Calculated properties

formula & symmetry & method & result \\
\hline
La4Pd5Cu2 & P2/m & r²SCAN & heat of formation -0.7 eV atom⁻¹ \\
Sr8LaZr7O24 & P-1 & r2SCAN0 & heat of formation -3.5 eV atom⁻¹ \\
CdMoTeO6 & P-42_1m & r2SCAN+U+rVV10 & net spin moment 0.0 μ_B/atom \\
Na3GdI6 & C2 & r2SCAN+rVV10 & heat of formation -1.5 eV atom⁻¹ \\